K3NaPa2Te6 in C2/m by r2SCAN+rVV10 => electron eff. mass (6° off the (100) normal) 14 m₀, electron effective mass along a direction 6° from [001] 18 m₀, effective mass of electrons along the crystallographic b axis 22 m₀
orthorhombic LiV2O5 in No. 62 by r2SCAN+U => effective mass of electrons along the crystallographic b axis 9.8 m₀, me*[100] 29 m₀, electron effective mass me* along the c direction 37 m₀
tetragonal K2EuP4O12 in No. 82 by r2SCAN meta-GGA => effective mass of electrons in the (001) plane 0.52 m₀, electron effective mass me* along the c direction 0.56 m₀
orthorhombic Fe2(TeO3)3 (iron(III) tellurite) in No. 62 by r2SCAN+U => effective mass of electrons along the crystallographic b axis 1.9 m₀, me*[100] 16 m₀, electron effective mass me* along the c direction 44 m₀
Li2CdUSe4 in P2/m by r2SCAN meta-GGA => effective mass of electrons along the crystallographic b axis 2.6 m₀, electron effective mass along a direction 6° from [001] 4.9 m₀, electron eff. mass (6° off the (100) normal) 16 m₀
tetragonal AgZn2AlO4 in No. 121 by r2SCAN meta-GGA => effective mass of electrons in the (001) plane 0.29 m₀, electron effective mass me* along the c direction 0.27 m₀
Tl3Ba2USe6 in C2/m by r2SCAN+rVV10 => me*[100] 1.7 m₀, effective mass of electrons along the crystallographic b axis 40 m₀
monoclinic C2H5ClCuO4 in No. 14 by r2SCAN+rVV10 => effective mass of electrons at an angle of 2° to the crystallographic a axis 7.4 m₀, effective mass of electrons along the crystallographic b axis 17 m₀
monoclinic C9H12N4O2S in No. 12 by r2SCAN+rVV10 => effective mass of electrons at an angle of 9° to the crystallographic a axis 2.6 m₀, effective mass of electrons along the crystallographic b axis 8.6 m₀, me* at 9° from the ab-plane normal 8.8 m₀
Bi2MoSbO8 in Cmmm by r2SCAN+U => me*[100] 0.61 m₀, electron effective mass me* along the c direction 0.74 m₀, effective mass of electrons along the crystallographic b axis 4.6 m₀
monoclinic BaSc2F8 in No. 5 by r2SCAN meta-GGA => effective mass of electrons along the crystallographic b axis 5.6 m₀, electron effective mass me* along the c direction 12 m₀
triclinic C16H18N4Na2O12V2 in No. 2 by r2SCAN+rVV10 => effective electron mass at 18° to the [110] direction 0.34 m₀, effective electron mass at 21° to the [1−10] direction 5.2 m₀